Computed values

Within DFT (r2SCAN), the (100) surface of Y3In2Ga3O12 (Ia-3d) is found to have a surface energy per unit area of 1.55 J/m².